DFT results

crystal & system & theory & remark & lower bound on the uptake rate on Ru(0001) relative to that on SiO$_{2}$ at 150 °C, as log10 & upper bound on log10 of the uptake-rate ratio, Ru(0001) to SiO$_{2}$, at 150 °C \\
\hline
bare Ru(0001) versus amorphous SiO2 with 4.1 OH per nm² & initial uptake of tricarbonyl(trimethylenemethane)ruthenium after the inhibitor acetic acid (100 Pa; a full layer wherever it stays), precursor at 10 Pa & transition-state theory on optB88-vdW//r2SCAN+rVV10 (no better than guessing on published processes) & r2SCAN+rVV10 missed its lab check on sticking probabilities; first steps on ideal surfaces, not a film's selectivity; one patch of a glass that a learned potential made; the limits are for a further step that takes 1 s or no time; the reference surface relaxed to a lower form; the slab has a lower form; this approach missed its lab check on selectivity; uptake on Ru(0001) is rough; uptake on SiO2 may be too high & -9.7 & -8.2 \\